* ZrMoSe4, sheet, +2% uniaxial strain in its plane, at right angles to a shortest lattice vector, other dimensions held: PBEsol density of states within about 0.2 eV of the Fermi level 0.560 states/eV per atom, energy relative to the unstrained cell 2.690 meV/atom, uniaxial stress, positive in tension 1.350 N/m